{"formula": "wurtzite AlN", "sg": "P63mc", "case": "Zn on Al's site, charge 0, spin 1/2, about C3v symmetry, nucleus: Al with 4 N at 1.89 to 1.90 Å, 2.89 Å from the atom with the most spin", "xc": "PBEsol on HSE06 geometries", "remark": "the isotropic part lacks core polarization", "a_iso(²⁷Al) [MHz]": 4.27, "b(²⁷Al) = (A∥ − A_iso)/2 [MHz]": 0.37}
{"formula": "alpha-Al2O3", "sg": "R-3c", "case": "C on O's site next to C on O's site, charge 0, spin 1, about C1 symmetry, nucleus: Al with 5 O at 1.86 to 2.06 Å, 3.28 Å from the atom with the most spin", "xc": "PBEsol on HSE06 geometries", "remark": "the isotropic part lacks core polarization", "a_iso(²⁷Al) [MHz]": 34.7, "b(²⁷Al) = (A∥ − A_iso)/2 [MHz]": 3.93}